Calculated properties

compound; method; result
orthorhombic ScAlN2(100) [wurtzite (11-20)] covered by orthorhombic Ag3Sn(001); r²SCAN+rVV10; "d_min (film–substrate) 2.22 angstrom; interface dipole 2.11 eV"
P21/m HfTe3(001) on Fm-3m Rh2P(100); r²SCAN+rVV10; "d_min (film–substrate) 2.54 angstrom; contact potential Vc 0.349 eV"